the reaction Co(acac)3* → Co(acac)2* + acac* on Si-terminated CoSi2(111) precovered with 4.0 Si per nm², 1.49 nm² cell, acac: acetylacetonate / rev-vdW-DF2 (remark: this method missed its lab check on clean surfaces' barriers; DFT didn't follow the whole path) / barrier height from the adsorbed reactant to the transition state 0.19 eV / transition-state energy referenced to the vapor-phase reactant -1.06 eV
the reaction Ru(Me-amd)2(CO)2* → Ru(Me-amd)(CO)2* + Me-amd* on Ru(0001) precovered with 5.0 CH3 per nm², 1.59 nm² cell, Me-amd: N,N'-dimethylacetamidinate / RPBE//rev-vdW-DF2 (remark: DFT didn't follow the whole path; the reactant is unbound in this method, so this means little) / barrier height from the adsorbed reactant to the transition state 0.48 eV
decomposition of SiH2Cl2* to SiHCl2* + H* over Co/Si-terminated CoSi(100) in the presence of coadsorbed CH2CHCH2 (3.4 nm⁻²), 1.17 nm² cell / RPBE//rev-vdW-DF2 (remark: the layer rearranges into a higher form than its reference, and a lower one may exist; an adsorbed state may be short-lived; it may split as it lands; the reactant is unbound in this method, so this means little) / barrier height from the adsorbed reactant to the transition state 0.20 eV
the reaction Al(N(CH3)2)(Cp)* → Al(N(CH3)2)* + (Cp)* on Al/Ru-terminated RuAl(110) / RPBE//rev-vdW-DF2 (remark: an adsorbate's ring lies on the surface, and has nearly left its metal; the top lies below the separated reactants or products) / barrier height from the adsorbed reactant to the transition state -0.03 eV
the reaction CH3OH* → CH3O* + H* on Ir(111) precovered with 1.9 acac per nm², 1.61 nm² cell, acac: acetylacetonate / rev-vdW-DF2 (remark: this method missed its lab check on clean surfaces' barriers; the barrier may be too high, as the path starts above the reactants' lowest state) / barrier height from the adsorbed reactant to the transition state 0.76 eV / E_a of the reverse step, with the products adsorbed apart as the reference 0.64 eV
the reaction AlH2(acac)* → AlH(acac)* + H* on Al-terminated NiAl(100), acac: acetylacetonate / r²SCAN+rVV10//rev-vdW-DF2 (remark: the same calculation in rev-vdW-DF2 missed its lab check; a bond is so stretched that an adsorbate may be little more than its pieces) / barrier height from the adsorbed reactant to the transition state 0.39 eV
reaction Al(C2H5)3* → Al(C2H5)2* + C2H5* on Al-terminated θ-CuAl2(001) precovered with 2.2 Me-amd per nm², 1.83 nm² cell, Me-amd: N,N'-dimethylacetamidinate / RPBE//rev-vdW-DF2 (remark: the surface itself rearranges; the layer has a lower arrangement that the search missed; the barrier may be too high, as the path starts above the reactants' lowest state; the saddle has no imaginary mode on a rigid slab; the layer rearranges into a higher form than its reference, and a lower one may exist; the reactant is unbound in this method, so this means little) / barrier height from the adsorbed reactant to the transition state 1.16 eV
reaction Al(CH3CH(CH2)CH3)(EtCp)* → Al(EtCp)* + CH3CH(CH2)CH3* on Al-terminated Ni2Al3(10-11) / optB88-vdW//rev-vdW-DF2 (remark: the same calculation in rev-vdW-DF2 missed its lab check; an adsorbate's ring lies on the surface, and has nearly left its metal) / barrier height from the adsorbed reactant to the transition state 0.62 eV
ZrI2* dissociation to ZrI* + I* on the (110) face of Al-terminated D0₂₃ (ZrAl3-type) ZrAl3 / rev-vdW-DF2 (remark: this method missed its lab check) / barrier height from the adsorbed reactant to the transition state 0.61 eV
reaction CH2OH* → HCHO* + H* on Si-terminated ZrSi2(021) (axes c < a < b) / RPBE//rev-vdW-DF2 / barrier height from the adsorbed reactant to the transition state 0.81 eV
reaction Ni(Me-amd)2* → Ni(Me-amd)* + Me-amd* on Ni/Si-terminated NiSi(111) precovered with 2.6 H per nm², 1.54 nm² cell, Me-amd: N,N'-dimethylacetamidinate / r²SCAN+rVV10//rev-vdW-DF2 (remark: the same calculation in rev-vdW-DF2 missed its lab check on clean surfaces' barriers; the saddle has no imaginary mode on a rigid slab) / barrier height from the adsorbed reactant to the transition state 0.38 eV / transition-state energy referenced to the vapor-phase reactant -4.57 eV / ΔE_a,app (covered − clean), with gas-phase reference states 0.52 eV
reaction ScCp2Cl* → ScCpCl* + (Cp)* on Al/Sc-terminated Al3Sc(111) precovered with 5.4 C2H5 per nm², 2.03 nm² cell / rev-vdW-DF2 (remark: this method missed its lab check on clean surfaces' barriers; the layer rearranges into a higher form than its reference, and a lower one may exist; DFT didn't follow the whole path) / barrier height from the adsorbed reactant to the transition state 2.83 eV / transition-state energy referenced to the vapor-phase reactant 2.12 eV
SiClCH3(ads) → SiCH3(ads) + Cl(ads) on Ti5Si3(0001) with mixed Si/Ti termination / rev-vdW-DF2 (remark: this method missed its lab check; the program warned about an electronic state; the barrier may be too low, as DFT didn't follow the whole path; the saddle is mainly another motion than the bond's breaking) / barrier height from the adsorbed reactant to the transition state 0.23 eV
loss of one H atom from adsorbed (CH3)3CNH2 to the Mo(110) surface, leaving (CH3)3CNH* and H*, at a fluorine precoverage of 10.7 atoms per nm², 1.12 nm² cell / RPBE//rev-vdW-DF2 (remark: the layer rearranges into a higher form than its reference, and a lower one may exist; the layer has a lower arrangement that the search missed) / barrier height from the adsorbed reactant to the transition state 1.36 eV
the reaction Si2H6* → SiH3SiH2* + H* on Si-terminated Mo3Si(110) precovered with 3.7 N(CH3)2 per nm², 1.35 nm² cell / RPBE//rev-vdW-DF2 (remark: the layer rearranges into a higher form than its reference, and a lower one may exist; an adsorbate has partly split; an adsorbed state may be short-lived; the saddle has no imaginary mode on a rigid slab; the search may have missed a lower arrangement of the layer) / barrier height from the adsorbed reactant to the transition state 0.18 eV
SiH3CH3* → SiH2CH3* + H* over Si-terminated TaSi2(10-12) in the presence of 7.9 CH3 per nm², 1.53 nm² cell / RPBE//rev-vdW-DF2 (remark: the surface itself rearranges; the layer rearranges into a lower form than its reference; an adsorbed state may be short-lived; the layer has a lower arrangement that the search missed; counts from the reactant's rearranged layer; the top may be too high, as its layer is in a higher form than the reactant's; only an estimate, as no saddle converged; the reactant is unbound in this method, so this means little) / barrier height from the adsorbed reactant to the transition state 0.20 eV
O2* → 2 O* on PF3-precovered Rh(111) (3.0 PF3/nm²), 1.01 nm² cell / optB88-vdW//rev-vdW-DF2 (remark: the same calculation in rev-vdW-DF2 missed its lab check on clean surfaces' barriers) / barrier height from the adsorbed reactant to the transition state 0.08 eV / E_a of the reverse step, with the products adsorbed apart as the reference 2.69 eV / ΔE_a,app (covered − clean), with gas-phase reference states -0.01 eV
SiClOCH3(ads) → CH3O(ads) + SiCl(ads) on HfSi(210) (Si termination, cell axes b < c < a) / r²SCAN+rVV10//rev-vdW-DF2 (remark: the same calculation in rev-vdW-DF2 missed its lab check) / barrier height from the adsorbed reactant to the transition state 0.55 eV
CHCHCHC* → CHCHCC* + H*, Al/Cu-terminated η2-CuAl(001), axes b < c < a / rev-vdW-DF2 (remark: this method missed its lab check) / barrier height from the adsorbed reactant to the transition state 1.69 eV
the reaction SiH3CH3* → SiH2CH3* + H* on Si-terminated IrSi(011) (axes b < a < c) precovered with 5.1 F per nm², 1.57 nm² cell / rev-vdW-DF2 (remark: this method missed its lab check on clean surfaces' barriers; it may split as it lands) / barrier height from the adsorbed reactant to the transition state 0.09 eV
elementary step SiCl2I* → SiClI* + Cl* over the silicon-terminated (021) facet of C49-phase TiSi2 (axis convention a < c < b) / optB88-vdW//rev-vdW-DF2 (remark: the same calculation in rev-vdW-DF2 missed its lab check; the surface itself rearranges; a bond is so stretched that an adsorbate may be little more than its pieces; further bonds break past the saddle) / barrier height from the adsorbed reactant to the transition state 0.03 eV
the reaction SiHCl3* → SiHCl2* + Cl* on Si-terminated NiSi2(111) precovered with 1.7 PF3 per nm², 1.15 nm² cell / optB88-vdW//rev-vdW-DF2 (remark: the same calculation in rev-vdW-DF2 missed its lab check on clean surfaces' barriers; DFT didn't follow the whole path) / barrier height from the adsorbed reactant to the transition state 0.45 eV / transition-state energy referenced to the vapor-phase reactant -0.14 eV
reaction Ta(HN(CH3)2)(N(CH3)2)3N* → Ta(N(CH3)2)3N* + HN(CH3)2* on N-terminated ε-TaN(10-11) / r²SCAN+rVV10//rev-vdW-DF2 (remark: the same calculation in rev-vdW-DF2 missed its lab check) / barrier height from the adsorbed reactant to the transition state 0.24 eV
surface reaction (CH3)3CNH2(a) → (CH3)3CNH(a) + H(a) on the Al termination of Al3Ta(110) in the presence of 17.2 preadsorbed Al atoms per nm², 1.4 nm² cell / rev-vdW-DF2 (remark: this method missed its lab check on clean surfaces' barriers) / barrier height from the adsorbed reactant to the transition state 1.15 eV / E_a of the reverse step, with the products adsorbed apart as the reference 1.56 eV / transition-state energy referenced to the vapor-phase reactant 0.16 eV / ΔE_a,app (covered − clean), with gas-phase reference states 0.14 eV